Simulation summary

| compound | symmetry | functional | result |
|---|---|---|---|
| Mg$_{3}$Rh$_{2}$Hg | P4/mmm | r2SCAN meta-GGA | r2SCAN plasma frequency 5.21 eV; ρ(300 K) for 8 nm × 8 nm wire from r2SCAN 20.8 uOhm cm; phonon-limited resistivity at 77 K from the Ziman formula (r2SCAN) 1.43 uOhm cm; temperature coefficient of the phonon-limited resistivity at 300 K 0.35 % per K; Drude relaxation time at 300 K (r2SCAN) 23.7 fs; resistivity anisotropy ρ$_{max}$/ρ$_{min}$ (r2SCAN) 1.39 |
| Y$_{2}$Ni$_{2}$Sn | Immm | r2SCAN meta-GGA | r2SCAN plasma frequency 3.64 eV; ρ(300 K) for 8 nm × 8 nm wire from r2SCAN 42.5 uOhm cm; phonon-limited resistivity at 77 K from the Ziman formula (r2SCAN) 6.93 uOhm cm; temperature coefficient of the phonon-limited resistivity at 300 K in r2SCAN 0.35 % per K; Drude relaxation time at 300 K (r2SCAN) 9.9 fs; resistivity anisotropy ρ$_{max}$/ρ$_{min}$ (r2SCAN) 2 |
| LiPdCu$_{4}$ | P4/mmm | r2SCAN meta-GGA | r2SCAN plasma frequency 5.97 eV; ρ(300 K) for 8 nm × 8 nm wire from r2SCAN 12.8 uOhm cm; electron-phonon resistivity at 77 K in the Ziman approximation 0.65 uOhm cm; temperature coefficient of the phonon-limited resistivity at 300 K in r2SCAN 0.372 % per K; Drude relaxation time at 300 K (r2SCAN) 31.0 fs; resistivity anisotropy ρ$_{max}$/ρ$_{min}$ (r2SCAN) 1.51 |
| LiYCu$_{2}$P$_{2}$ | P$\bar{3}$m1 | r2SCAN meta-GGA | r2SCAN plasma frequency 1.82 eV; ρ(300 K) for 8 nm × 8 nm wire from r2SCAN 157.1 uOhm cm; phonon-limited resistivity at 77 K from the Ziman formula (r2SCAN) 6.07 uOhm cm; temperature coefficient of the phonon-limited resistivity at 300 K in r2SCAN 0.37 % per K; Drude relaxation time at 300 K (r2SCAN) 38.5 fs; resistivity anisotropy ρ$_{max}$/ρ$_{min}$ (r2SCAN) 1.06 |
| Ba$_{2}$Mg$_{3}$Cd | R$\bar{3}$m | r2SCAN meta-GGA | r2SCAN plasma frequency 3.61 eV; ρ(300 K) for 8 nm × 8 nm wire from r2SCAN 97.9 uOhm cm; electron-phonon resistivity at 77 K in the Ziman approximation 18.34 uOhm cm; temperature coefficient of the phonon-limited resistivity at 300 K in r2SCAN 0.34 % per K; Drude relaxation time at 300 K (r2SCAN) 4.3 fs; resistivity anisotropy ρ$_{max}$/ρ$_{min}$ (r2SCAN) 1.13 |
| Pt5PbSi | P4/mmm | r2SCAN meta-GGA | r2SCAN plasma frequency 2.89 eV; ρ(300 K) for 8 nm × 8 nm wire from r2SCAN 35.4 uOhm cm; phonon-limited resistivity at 77 K from the Ziman formula (r2SCAN) 4.74 uOhm cm; temperature coefficient of the phonon-limited resistivity at 300 K 0.35 % per K; Drude relaxation time at 300 K (r2SCAN) 26.1 fs; resistivity anisotropy ρ$_{max}$/ρ$_{min}$ (r2SCAN) 1.38 |
| Mg3Rh3Pb | R-3m | r2SCAN meta-GGA | r2SCAN plasma frequency 3.55 eV; ρ(300 K) for 8 nm × 8 nm wire from r2SCAN 27.8 uOhm cm; phonon-limited resistivity at 77 K from the Ziman formula (r2SCAN) 1.44 uOhm cm; temperature coefficient of the phonon-limited resistivity at 300 K in r2SCAN 0.361 % per K; Drude relaxation time at 300 K (r2SCAN) 44.1 fs; resistivity anisotropy ρ$_{max}$/ρ$_{min}$ (r2SCAN) 1.42 |
| MgIr$_{4}$Al$_{3}$ | I4/mmm | r2SCAN meta-GGA | r2SCAN plasma frequency 6.03 eV; ρ(300 K) for 8 nm × 8 nm wire from r2SCAN 15.2 uOhm cm; electron-phonon resistivity at 77 K in the Ziman approximation 0.22 uOhm cm; temperature coefficient of the phonon-limited resistivity at 300 K in r2SCAN 0.39 % per K; Drude relaxation time at 300 K (r2SCAN) 84.6 fs; resistivity anisotropy ρ$_{max}$/ρ$_{min}$ (r2SCAN) 1.04 |
| RbBaNiH6 | F-43m | r2SCAN meta-GGA | r2SCAN plasma frequency 2.38 eV; ρ(300 K) for 8 nm × 8 nm wire from r2SCAN 61.7 uOhm cm; phonon-limited resistivity at 77 K from the Ziman formula (r2SCAN) 4.66 uOhm cm; temperature coefficient of the phonon-limited resistivity at 300 K in r2SCAN 0.507 % per K; Drude relaxation time at 300 K (r2SCAN) 33.0 fs; resistivity anisotropy ρ$_{max}$/ρ$_{min}$ (r2SCAN) 1 |
| Th2Pd | I4/mcm | r2SCAN meta-GGA | r2SCAN plasma frequency 3.85 eV; ρ(300 K) for 8 nm × 8 nm wire from r2SCAN 64.3 uOhm cm; phonon-limited resistivity at 77 K from the Ziman formula (r2SCAN) 11.49 uOhm cm; temperature coefficient of the phonon-limited resistivity at 300 K in r2SCAN 0.34 % per K; Drude relaxation time at 300 K (r2SCAN) 6.5 fs; resistivity anisotropy ρ$_{max}$/ρ$_{min}$ (r2SCAN) 1.06 |
| Lu$_{2}$PbC | P6$_{3}$/mmc | r2SCAN meta-GGA | r2SCAN plasma frequency 4.58 eV; ρ(300 K) for 8 nm × 8 nm wire from r2SCAN 38.8 uOhm cm; phonon-limited resistivity at 77 K from the Ziman formula (r2SCAN) 8.69 uOhm cm; temperature coefficient of the phonon-limited resistivity at 300 K in r2SCAN 0.35 % per K; Drude relaxation time at 300 K (r2SCAN) 5.9 fs; resistivity anisotropy ρ$_{max}$/ρ$_{min}$ (r2SCAN) 14.20 |
| LaCuIn | P$\bar{6}$2m | r2SCAN meta-GGA | r2SCAN plasma frequency 2.56 eV; ρ(300 K) for 8 nm × 8 nm wire from r2SCAN 63.6 uOhm cm; phonon-limited resistivity at 77 K from the Ziman formula (r2SCAN) 15.62 uOhm cm; temperature coefficient of the phonon-limited resistivity at 300 K in r2SCAN 0.34 % per K; τ$_{Drude}$(300 K) 10.0 fs; resistivity anisotropy ρ$_{max}$/ρ$_{min}$ (r2SCAN) 1.7 |
| LiGa$_{3}$ | Pm$\bar{3}$m | r2SCAN meta-GGA | r2SCAN plasma frequency 10.17 eV; ρ(300 K) for 8 nm × 8 nm wire from r2SCAN 15.7 uOhm cm; phonon-limited resistivity at 77 K from the Ziman formula (r2SCAN) 1.34 uOhm cm; temperature coefficient of the phonon-limited resistivity at 300 K in r2SCAN 0.35 % per K; Drude relaxation time at 300 K (r2SCAN) 6.5 fs; resistivity anisotropy ρ$_{max}$/ρ$_{min}$ (r2SCAN) 1 |
| KCu$_{2}$Se$_{2}$ | I4/mmm | r2SCAN meta-GGA | r2SCAN plasma frequency 2.65 eV; ρ(300 K) for 8 nm × 8 nm wire from r2SCAN 49.7 uOhm cm; phonon-limited resistivity at 77 K from the Ziman formula (r2SCAN) 9.45 uOhm cm; temperature coefficient of the phonon-limited resistivity at 300 K in r2SCAN 0.35 % per K; τ$_{Drude}$(300 K) 14.6 fs; resistivity anisotropy ρ$_{max}$/ρ$_{min}$ (r2SCAN) 7.44 |
| RhAl$_{5}$ | I4/mcm | r2SCAN meta-GGA | r2SCAN plasma frequency 3.04 eV; ρ(300 K) for 8 nm × 8 nm wire from r2SCAN 77.1 uOhm cm; electron-phonon resistivity at 77 K in the Ziman approximation 5.13 uOhm cm; temperature coefficient of the phonon-limited resistivity at 300 K in r2SCAN 0.39 % per K; Drude relaxation time at 300 K (r2SCAN) 11.6 fs; resistivity anisotropy ρ$_{max}$/ρ$_{min}$ (r2SCAN) 1.21 |
| Ba2PtH4 | I4/mmm | r2SCAN meta-GGA | r2SCAN plasma frequency 3.09 eV; ρ(300 K) for 8 nm × 8 nm wire from r2SCAN 52.0 uOhm cm; phonon-limited resistivity at 77 K from the Ziman formula (r2SCAN) 6.14 uOhm cm; temperature coefficient of the phonon-limited resistivity at 300 K in r2SCAN 0.42 % per K; Drude relaxation time at 300 K (r2SCAN) 15.3 fs; resistivity anisotropy ρ$_{max}$/ρ$_{min}$ (r2SCAN) 2.53 |
| Sc$_{3}$AsS$_{2}$ | Immm | r2SCAN meta-GGA | r2SCAN plasma frequency 5.30 eV; ρ(300 K) for 8 nm × 8 nm wire from r2SCAN 31.3 uOhm cm; phonon-limited resistivity at 77 K from the Ziman formula (r2SCAN) 2.86 uOhm cm; temperature coefficient of the phonon-limited resistivity at 300 K in r2SCAN 0.376 % per K; Drude relaxation time at 300 K (r2SCAN) 7.5 fs; resistivity anisotropy ρ$_{max}$/ρ$_{min}$ (r2SCAN) 1.09 |
| La$_{2}$TlH$_{2}$ | I4/mmm | r2SCAN meta-GGA | r2SCAN plasma frequency 3.27 eV; ρ(300 K) for 8 nm × 8 nm wire from r2SCAN 69.7 uOhm cm; phonon-limited resistivity at 77 K from the Ziman formula (r2SCAN) 12.20 uOhm cm; temperature coefficient of the phonon-limited resistivity at 300 K 0.355 % per K; Drude relaxation time at 300 K (r2SCAN) 8.5 fs; resistivity anisotropy ρ$_{max}$/ρ$_{min}$ (r2SCAN) 1.6 |
| TiP-type HfP | P63/mmc | r2SCAN meta-GGA | r2SCAN plasma frequency 3.34 eV; ρ(300 K) for 8 nm × 8 nm wire from r2SCAN 45.4 uOhm cm; phonon-limited resistivity at 77 K from the Ziman formula (r2SCAN) 4.36 uOhm cm; temperature coefficient of the phonon-limited resistivity at 300 K in r2SCAN 0.37 % per K; Drude relaxation time at 300 K (r2SCAN) 15.6 fs; resistivity anisotropy ρ$_{max}$/ρ$_{min}$ (r2SCAN) 1.74 |
| Re$_{2}$N | P6$_{3}$/mmc | r2SCAN meta-GGA | r2SCAN plasma frequency 5.42 eV; ρ(300 K) for 8 nm × 8 nm wire from r2SCAN 30.3 uOhm cm; phonon-limited resistivity at 77 K from the Ziman formula (r2SCAN) 2.72 uOhm cm; temperature coefficient of the phonon-limited resistivity at 300 K in r2SCAN 0.40 % per K; Drude relaxation time at 300 K (r2SCAN) 7.6 fs; resistivity anisotropy ρ$_{max}$/ρ$_{min}$ (r2SCAN) 1.04 |
| NaLaCu$_{2}$P$_{2}$ | P$\bar{3}$m1 | r2SCAN meta-GGA | r2SCAN plasma frequency 1.85 eV; ρ(300 K) for 8 nm × 8 nm wire from r2SCAN 87.9 uOhm cm; phonon-limited resistivity at 77 K from the Ziman formula (r2SCAN) 5.92 uOhm cm; temperature coefficient of the phonon-limited resistivity at 300 K 0.374 % per K; Drude relaxation time at 300 K (r2SCAN) 33.5 fs; resistivity anisotropy ρ$_{max}$/ρ$_{min}$ (r2SCAN) 2.63 |
| TiWAl6 | P4/mmm | r2SCAN meta-GGA | r2SCAN plasma frequency 2.15 eV; ρ(300 K) for 8 nm × 8 nm wire from r2SCAN 79.4 uOhm cm; phonon-limited resistivity at 77 K from the Ziman formula (r2SCAN) 3.71 uOhm cm; temperature coefficient of the phonon-limited resistivity at 300 K in r2SCAN 0.41 % per K; Drude relaxation time at 300 K (r2SCAN) 27.6 fs; ρ$_{max}$/ρ$_{min}$ over crystal directions 1.03 |
| SrAuGe | P$\bar{6}$m2 | r2SCAN meta-GGA | r2SCAN plasma frequency 4.74 eV; ρ(300 K) for 8 nm × 8 nm wire from r2SCAN 35.7 uOhm cm; phonon-limited resistivity at 77 K from the Ziman formula (r2SCAN) 6.56 uOhm cm; temperature coefficient of the phonon-limited resistivity at 300 K in r2SCAN 0.344 % per K; Drude relaxation time at 300 K (r2SCAN) 7.0 fs; ρ$_{max}$/ρ$_{min}$ over crystal directions 2.91 |
| ScMgRhPt | P4/nmm | r2SCAN meta-GGA | r2SCAN plasma frequency 4.55 eV; phonon-limited resistivity at 77 K from the Ziman formula (r2SCAN) 1.41 uOhm cm; temperature coefficient of the phonon-limited resistivity at 300 K in r2SCAN 0.36 % per K; τ$_{Drude}$(300 K) 29.3 fs; resistivity anisotropy ρ$_{max}$/ρ$_{min}$ (r2SCAN) 1.42; r2SCAN electron-phonon resistivity at 300 K in the lowest-resistivity direction 6.46 uOhm cm |